DFT results

The (100) surface of IrAu2Zn5 (space group I4/mmm) (8.0 Å film) was studied in SOGGA, where its calculated band gap equals 0.00 eV.